compound	symmetry	method	surface energy σ [J m-2]
Ag3Ga2InSe6(103) surface	I-4	DFT (r2SCAN)	0.3
ordered Mg0.75Zn0.25S(331) surface	P-43m	DFT (r2SCAN)	0.8
LaN2Nb(110) surface	Pnma	DFT (r2SCAN)	1.6
AgKSn3(001) surface	I4mm	r²SCAN+rVV10	0.6